Calculated properties

## AlRu6Ti [Pmm2]
PBEsol+SOC results
N(E) within ~0.2 eV of EF: 0.960 states/eV per atom

## NiCoRuV [Pmmm]
r2SCAN results
remark: doubtful
total magnetic moment per atom: 0.37 μB per atom

## InAgZr [P-62m]
PBEsol results
remark: without LO-TO splitting
highest optical phonon frequency at Γ: 183 cm-1

## Hf3Te2 [I4/mmm], biaxial ε∥ = +2.4%, (001) plane
HSE06+D3(BJ) results
N(E) within ~0.2 eV of EF: 0.356 states/eV per atom
strain energy Es: 21.14 meV per atom
half-trace of the in-plane stress tensor (compression negative): 5.743 GPa

## Hf3Y4Si3O18 [Cm]
r2SCAN results
mean bond length between the Si site and its 6 nearest neighbours: 1.879 Å

## Ir8W [I4/mmm]
HSE06 results
calculated band gap: 0.00 eV

## Al5As3Se3 [Pmm2], under 1 GPa
HSE06 results
calculated minimum direct band gap: 2.064 eV
reciprocal of the direction-averaged inverse hole effective mass: 0.920 mₑ

## Cd6S2Se3Te [Cm]
LDA results
V/N: 27.4 Å^3/atom

## Ti2Al2WRu3 [P4mm]
PBEsol results
remark: without LO-TO splitting
highest optical phonon frequency at Γ: 372 cm-1

## SrB2S4 [I4/m]
r2SCAN results
electron band mass: 0.46 mₑ

## Rh3Co2Ru3 [Pmm2], +4.5% [010]/[001] shear strain
PBEsol results
total magnetic moment per atom: 0.25 μB per atom

## arsenic(III) fluoride (AsF3) [Ama2]
MACE-MPA-0+D3(BJ) (machine-learned potential) results
remark: doubtful: it relaxed to a cell whose proportions differ from the given one's by over 8%
V/N: 18.1 Å^3/atom

## Ni5Ag3In4 [P3m1], +4.5% uniaxial strain along [11-20]
r2SCAN results
avg. transverse strain εT: -1.711 %

## Ti3SbO2 [P-3m1], under 3 GPa
LDA+U results
calculated band gap: 0.00 eV

## CsRb4I5 [Immm]
PBEsol results
D_calc: 3.675 g/cm^3
nearest-neighbor distance averaged over all atoms: 3.652 Å
lattice constant a: 5.206 Å
length of lattice vector b: 7.386 Å
c-axis length: 26.07 Å
mean bond length between the Cs site and its 6 nearest neighbours: 3.754 Å

## Sb8Se9 [R-3m]
rev-vdW-DF2 results
V/N: 27.5 Å^3/atom

## AlPtFe2C [P4/mmm]
PET-OMat-S (machine-learned potential) results
C44: 30.51 GPa
Poisson's ratio (Voigt–Reuss–Hill average): 0.336
vL (polycrystal): 5.175 km s⁻¹
vt (polycrystal): 2.571 km s⁻¹
Debye temperature from elastic wave velocities: 376.5 K

## carbon ditelluride (CTe2) [Pbcn], (001) plane strained biaxially by +1.6%, remaining dimensions unchanged
rVV10 results
remark: doubtful
electron band mass: 0.66 mₑ

## AlB2-type vanadium diboride
WC results
remark: without LO-TO splitting
highest optical phonon frequency at Γ: 933 cm-1

## Ga3CoSc3Ge2 [P-62m], ε_[1-100] = -1.5%, uniaxial
r2SCAN results
V/N: 16.5 Å^3/atom

## NbTaN2 [Cm], under 3 GPa
r2SCAN results
V/N: 12.9 Å^3/atom

## BiLa3Se2 [P-3m1], under 1.5 GPa
vdW-DF2 results
N(E) within ~0.2 eV of EF: 0.642 states/eV per atom

## GaNiCo8W2 [P3m1]
MACE-MPA-0 (machine-learned potential) results
formation energy from the elements: 0.04 eV/atom

## Ta3TiCN3 [P3m1]
RPA@r2SCAN results
formation energy from the elements: -1.03 eV/atom